Q: What does DFT (LDA) give for Ga3SbAs2 in P3m1?
A: The elastic stiffness constant C44 is 34.92 GPa, the VRH Poisson's ratio is 0.260, the empirical Vickers hardness estimate is 5.705 GPa, the polycrystalline longitudinal sound velocity is 4.582 km s⁻¹, the transverse sound velocity vt of the polycrystalline aggregate is 2.610 km s⁻¹ and the elastic Debye temperature θD is 299.5 K.

Q: What does GLLB-SC give for KLiBrI in R3m (at 1.5 GPa)?
A: The me* is 0.39 m_0.

Q: What does MACE-MPA-0 (machine-learned potential) give for Ni4GeSi3 in R3 (+3% biaxial strain in the (0001) plane)?
A: The mean atomic volume is 12 Å3/atom.

Q: What does SevenNet-l3i5 (machine-learned potential) give for In3PAs2 in I-4m2 (+3% biaxial strain in the (001) plane, other dimensions held) (remark: without LO-TO splitting)?
A: The highest phonon wavenumber at q = 0 (without LO–TO splitting) is 297 1/cm.